Simulation summary

r2SCAN run on Fe6CoAl (space group Cmmm) finished: average Bader volume of Fe = 12.5 Å^3, average Bader volume of Co = 12.1 Å^3, average Bader volume of Al = 8.1 Å^3
r²SCAN+U run on Sr2FeF6 (space group P21/c) finished: NN Fe–F separation = 1.98 Å, NN Sr–F separation = 2.46 Å
r2SCAN run on MnCmOTe2 (space group C2/m) finished: electron occupation of the 2p subshell per oxygen atom = 4.8, O 2p-band center vs. EF (occupied states) = -4.56 eV, electron occupation of the 5s subshell per tellurium atom = 1.8, Te 5s-band center vs. EF (occupied states) = -11.21 eV, electron occupation of the 5p subshell per tellurium atom = 4.6, Te 5p-band center vs. EF (occupied states) = -2.72 eV
r2SCAN run on Mg2IrSn (space group P63/mmc) finished: Re(ε) at 633 nm = -0.51, imaginary part of the dielectric function at 633 nm = 14